First-principles data

At the PET-OMat-S (machine-learned potential) level, the (100) surface of GaAlSb2 in Pmn21 (17.3 Å film) shows a specific surface energy of 0.44 J/m2.
At the vdW-DF-cx level, an Ag1 Ge1 Sc1(11-20) slab in P-6m2 (10.8 Å slab) (remark: doubtful: it includes the strain energy of another functional's geometry) shows a specific surface energy of 1.55 J/m2.
According to HSE03, an Al6 Co1 Ga2(10-10) slab in P-62m (5.9 Å slab) has a calculated band gap of 0.00 eV.
At the DFT-r2SCAN level, Pt3 Si6 Ti1 in P3m1 shows a DOS within ~0.4 eV of EF of 0.347 states/eV per atom.
At the r²SCAN+SOC level, an Ag2 Au6 Ge1(110) slab in Cmmm (13.8 Å slab) shows a calculated band gap of 0.00 eV.
According to AM05, the (11-20) surface of LaInAl in P-6m2 (11.9 Å film) has a DOS within ~0.2 eV of EF of 0.689 states/eV per atom.
At the DFT-r2SCAN level, an α-OsP4(010) slab in P21/c (9.3 Å slab) shows a specific surface energy of 1.64 J/m2.
At the HISS level, a neutral Pt-on-La antisite (site 6 of 7) in La7RuPt4 in Cm (36-atom cell) shows a DOS within ~0.4 eV of EF of 0.541 states/eV per atom.